Calculations on CaLuZn (space group I4mm) (in the CaLaZn lattice) with r2SCAN yield a computed bandgap energy of 0.00 eV.
With HSE06, we obtain for Al2O6Sr3 (space group I4/mmm) ((001) plane strained biaxially by +1.6%) a computed bandgap energy of 3.60 eV. In the lab, unstrained Al2O6Sr3 (Pa-3) shows a band gap of 6.3 eV.
With AM05, we obtain for Mn3Nb2Ti (space group P4/mmm) (-0.5% strain applied along the [100] axis) a computed bandgap energy of 0.00 eV.
Calculations on Ga2In2SSe2Te (space group Cm) with DD-PBE0 yield a computed bandgap energy of 1.31 eV.